- rock-salt manganese mononitride in #225: r2SCAN r²SCAN-calculated μ_0M_s 0.00 T
- BaYNiO4 in Pnma: HSE06 (remark: the magnetic order is undecided) net magnetic moment μ 0.14 μ_B/atom